Calculated properties

CoNiIn$_2$ (P4/mmm) was studied in r²SCAN, where its cell volume per atom equals 15 Å3/atom.

Within PBEsol, Cd2MgN2 (I4/mmm) is found to have a DOS near E$_F$ (about ±0.2 eV) of 0.267 states/eV per atom.